amorphous-phase Ga2O3, O atom (bonded to 3 Ga; 2.57 Å from the defect) at interstitial H (charge -1; as H on metal; nearest metals Ga at 1.5 Å, Ga at 2.7 Å, Ga at 2.9 Å, Ga at 3.1 Å and Ga at 3.4 Å)
functional: r2SCAN
remark: such values missed their lab check; a learned potential made the glass; usually not the lowest form at this charge
¹⁷O quadrupole coupling C_Q (eQV_zz/h): 5.92 MHz
asymmetry parameter η of the electric field gradient tensor: 0.62